ordered Hf0.5Ti0.5O2 (space group Cmmm), (110) slab, outermost layer O, subsurface Ti, from the bulk band edges by HSE → EA 4.79 eV
lanthanum phosphate (LaPO4) (space group P6_222), (21-30) slab, outermost layer O (out of LaPO6), subsurface O, LaP (out of La2P2O2), O, 3 O (out of LaPO6), O, O, La2P2O (out of La2P2O2) and O, from the bulk band edges by r²SCAN → EA 2.00 eV
Sr2CaSbN (space group P4/mmm), (110) slab, outermost layer half a plane of Sr, subsurface CaSbN, from the bulk band edges by r²SCAN+rVV10 (remark: The ionisation energy lies outside the usual range, so it may be wrong) → EA 1.14 eV
BiMg2VO6 (space group Cmcm), (010) slab, outermost layer half a plane of O, subsurface BiMg2, from the bulk band edges by r²SCAN → EA 1.49 eV
Ag2RuO2F4 (space group C2/m), (001) slab, outermost layer O, subsurface Ag, from the bulk band edges by HSE → EA 5.27 eV
Cs2NaC6N9 (space group P63/m), (21-30) surface, ending in 0.5 N (out of 2 N) over C, N (out of CN2), 0.5 N (out of NaN), C, N (out of CN2), Cs, half a plane of N and C, from the bulk band edges by r²SCAN → EA 1.54 eV
SrRuTaO6 (space group P312), (11-22) slab, outermost layer O, subsurface SrRuTaO4, from the bulk band edges by r²SCAN → EA 4.86 eV
CsCdAuS2 (space group Cmme), (010) slab, outermost layer half a plane of Cs, subsurface S, from the bulk band edges by r²SCAN+rVV10 → EA 0.25 eV
Na2Cu2ZrS4 (space group C2/m), (001) slab, outermost layer Na, subsurface S, from the bulk band edges by HSE → EA 2.40 eV
iridium triarsenide (IrAs3) (space group Im-3), (110) slab, outermost layer 2 As, subsurface Ir2As2, from the bulk band edges by HSE → EA 3.95 eV
CaMgMnF6 (space group P-31c), (10-11) slab, outermost layer F (out of MgF), subsurface F, Mn and MgF, from the bulk band edges by HSE → EA 1.61 eV
Y2As4O9 (space group P-1), (010) slab, outermost layer O, subsurface Y, from the bulk band edges by HSE → EA 2.10 eV